Calculations on BaPtCdIn₂ (No. 107) with r2SCAN yield a density of 8.37 g/cm³, an energy above competing phases of 45 meV/atom, a cohesive energy of 3.32 eV/atom and a states at Fermi level of 0.63 per eV per atom.

With r2SCAN+rVV10, we obtain for TaSe2Cl2 (C2/m) a density of 5.86 g/cm³, an energy above competing phases of 58 meV/atom and a cohesive energy of 4.38 eV/atom.

Calculations on Ba4Pd3Si5 (R3) with PBEsol yield a density of 5.74 g/cm³ and a states at Fermi level of 0.45 per eV per atom.

Calculations on NaLaO₂ (No. 129) with r2SCAN yield a density of 4.00 g/cm³, an energy above competing phases of 115 meV/atom and a cohesive energy of 5.45 eV/atom.

When Ca3P2 (trigonal, R3m) is measured, the density is 2.51 g/cm³. Calculations on Ca3P2 (Pnma) with r2SCAN yield a density of 2.39 g/cm³, an energy above competing phases of 28 meV/atom and a cohesive energy of 3.91 eV/atom.

With r2SCAN+rVV10, we obtain for Ho₃Rh₂Ge₃ (No. 63) a density of 9.84 g/cm³, an energy above competing phases of 7 meV/atom and a states at Fermi level of 0.39 per eV per atom.

Experiment gives ThS2 (Pnma) a density of 7.36 g/cm³ (theoretical density) and a cohesive energy of 6.15 eV per atom (heats of formation). Calculations on PbCl2-type ThS2 (Pnma) with r2SCAN yield a density of 7.24 g/cm³, an energy above competing phases of 13 meV/atom and a cohesive energy of 6.25 eV/atom.

With r2SCAN, we obtain for NaAlSe₂ (No. 33) a density of 3.25 g/cm³, an energy above competing phases of 9 meV/atom and a cohesive energy of 3.65 eV/atom.